Calculated properties

Within DFT-PBEsol, Na2Li2PtO4 (Cm) (remark: doubtful: a missing or small moment may come from starting with too little spin, or none) is found to have a density of states N(E) averaged over approximately E$_{F}$ ± 0.4 eV of 0.731 states/eV per atom.
A neutral Au vacancy (site 3 of 4) in Ba2Au5Ge3 (P-4m2) (30-atom cell) was studied in DFT-HSE06, where its density of states N(E) averaged over approximately E$_{F}$ ± 0.4 eV equals 0.321 states/eV per atom.
Within DFT-r2SCAN, vanadium incorporated on the copper sublattice in stannite CZTS (1 in every 8 substituted) (remark: doubtful: the moment doesn't fit the electron count, so bands are partly filled on this k-mesh) is found to have a net magnetic moment of the simulation cell (spin only) of 3.308 μB and a maximum local spin moment of 2.345 μB.
The point defect C$_\text{B}$ (5-fold site) in B6 Rh8 Sr3 (Fmmm, #69) (1 in every 12 substituted) was studied in DFT-r2SCAN, where its density of states N(E) averaged over approximately E$_{F}$ ± 0.4 eV equals 0.249 states/eV per atom.
Within DFT (LDA), Ru1 Sn2 (I4/mcm, #140) is found to have a density of states N(E) averaged over approximately E$_{F}$ ± 0.4 eV of 0.675 states/eV per atom.
Hf3 Se5 Sn2 Te5 (P1, #1) was studied in HISS, where its density of states N(E) averaged over approximately E$_{F}$ ± 0.4 eV equals 0.072 states/eV per atom.
Within DFT-PBEsol, Se substituting for C (next to 6 Ta) in Ta2Nb3C2N3 (P3m1) (1 in 8) is found to have a density of states N(E) averaged over approximately E$_{F}$ ± 0.4 eV of 0.396 states/eV per atom.
The neutral point defect Al$_\text{Ti}$ (next to 8 Al, 1 Ta and 3 Ti) in Al6 Ta1 Ti5 (Cmmm, #65) (36 atoms per supercell, pure elements as reference) was studied in DFT (LDA) (remark: doubtful: it includes the strain energy of another functional's geometry), where its formation enthalpy equals 0.27 eV.
Within DFT-PBEsol, Ca2 Ga1 In8 (Cmmm, #65) is found to have a density of states N(E) averaged over approximately E$_{F}$ ± 0.4 eV of 0.457 states/eV per atom.
Within BLYP, the (10-10) surface of Sr5Mg (P-62m) (18.2 Å film) (remark: doubtful) is found to have a density of states N(E) averaged over approximately E$_{F}$ ± 0.2 eV of 0.696 states/eV per atom.
The neutral point defect V$_\text{Fe}$ in C1 Fe1 Hf1 Ru2 (P4/mmm, #123) (supercell size: 30 atoms) was studied in DFT-r2SCAN (remark: doubtful), where its density of states N(E) averaged over approximately E$_{F}$ ± 0.4 eV equals 0.449 states/eV per atom and its net magnetic moment of the simulation cell (spin only) equals 9.422 μB.
Co3 O5 Sr2 (Immm, #71) was studied in DFT-r2SCAN, where its net magnetization equals 0.77 Bohr magnetons per atom.
Within DFT-HSE06, a (1 0 0)-oriented Hf2 N1 Ni1 Zn1 surface (P4/nmm, #129) (11.9 Å slab) is found to have a theoretical band gap of 0.00 eV.
Within DFT-r2SCAN, the (100) surface of Mg2Au2Ag (P4/mbm) (11.2 Å film) is found to have an E$_{surf}$ of 1.15 J/m².
Within AM05, the neutral point defect V$_\text{Ba}$ in Au1 Ba2 N2 (P-1, #2) (supercell size: 30 atoms) is found to have a density of states N(E) averaged over approximately E$_{F}$ ± 0.4 eV of 0.566 states/eV per atom.
Au8 Pb1 Ti23 (I-4m2, #119) was studied in HSE12s, where its density of states N(E) averaged over approximately E$_{F}$ ± 0.4 eV equals 0.703 states/eV per atom.
Cd1 Hg1 Se3 Te1 Zn2 (Cm, #8) was studied in DFT-HSE06, where its theoretical density equals 6.108 g/cm3, its avg. NN distance r$_{NN}$ equals 2.554 angstrom, its lattice parameter along the a axis equals 8.469 angstrom, its unit-cell edge length b equals 8.530 angstrom, its c-axis length equals 7.410 angstrom and its lattice parameter β (conventional cell) equals 124.8 degrees.
Within DFT-PBEsol, C2 O6 Ti1 (P2$_{1}$/c, #14) is found to have a bulk modulus B$_{0}$ of 30 GPa.
Within DFT-r2SCAN, the point defect Ga$_\text{In}$ (site 2 of 5) in Ag1 In12 Mg3 (P4/mmm, #123) (8.33% Ga doping) is found to have a lattice parameter along the a axis of 4.574 angstrom, a c-axis length of 17.99 angstrom, an average distance from the impurity site to the 12 nearest atoms of 3.121 angstrom and a volume change per atom of -1.899 %.
Hg2 S1 Te3 Zn2 (Cm, #8) was studied in HSE12, where its theoretical band gap equals 0.91 eV.
Within PET-OMAD-S (machine-learned potential), Ag1 As1 Ba1 Te3 (P2$_{1}$/m, #11) is found to have a volume per atom of 30.2 Å3/atom.
In$_{2}$Se (indium(I) selenide) (P6$_{3}$/mmc, #194) was studied in HSEsol+SOC, where its density of states N(E) averaged over approximately E$_{F}$ ± 0.2 eV equals 0.274 states/eV per atom.
C2 In1 Nb4 Se1 (P-6m2, #187) was studied in DFT-PBEsol, where its elastic modulus C$_{33}$ equals 298.2 GPa, its elastic modulus C$_{44}$ equals 119.8 GPa, its Voigt-Reuss-Hill Poisson ratio ν$_{VRH}$ equals 0.259, its polycrystalline longitudinal elastic wave velocity v$_{l}$ equals 6.261 km s⁻¹, its speed of sound (shear waves, polycrystal) equals 3.570 km s⁻¹ and its Debye temperature from elastic constants equals 480.2 K.
Within DFT-PBEsol, the (010) surface of CuSbSe (Pnma) (8.2 Å film) is found to have an electron work function of 4.82 eV.
Within r2SCAN+D3(BJ), Zr3S2Te4 (P3m1) is found to have an enthalpy of formation of -1.32 eV atom⁻¹.
Within DFT-HSE06, a (0 0 1)-oriented In6 Ni1 Rh5 surface (P2/m, #10) (20.5 Å slab) is found to have a theoretical band gap of 0.00 eV.
Cd substituting for Cu in Pt7Cu (Fm-3m) (1 in 4) was studied in r2SCAN+SOC, where its density of states N(E) averaged over approximately E$_{F}$ ± 0.4 eV equals 1.035 states/eV per atom.
a (0 1 0)-oriented Al2 As3 Ga3 Sb2 surface (Cm, #8) (4.1 Å slab) was studied in DFT-HSE06, where its ionization energy equals 5.58 eV.
Within DFT (LDA), the (11-20) surface of AgRu (R-3m) (8.1 Å film) is found to have a density of states N(E) averaged over approximately E$_{F}$ ± 0.2 eV of 1.350 states/eV per atom.
Within DFT-HSE06, Ag2 Be1 Se4 Sn1 (I-4, #82) is found to have a theoretical min. direct gap of 1.418 eV and a m$_{h}$* (harmonic average over directions) of 0.386 m₀.
The point defect Mo$_\text{Fe}$ in Fe1 Ni2 Pt1 (I-4m2, #119) (20% Mo doping) was studied in DFT-HSE06, where its density of states N(E) averaged over approximately E$_{F}$ ± 0.4 eV equals 0.323 states/eV per atom, its spin polarisation in the vicinity of the Fermi level equals -23.33 %, its net magnetic moment of the simulation cell (spin only) equals 22.36 μB and its maximum local spin moment equals 3.544 μB.
Within SG4, Pb substituting for In (site 7 of 7) in In7AlSb8 (P1) (1 in 14) (remark: doubtful) is found to have an energy of substitution of 0.68 eV.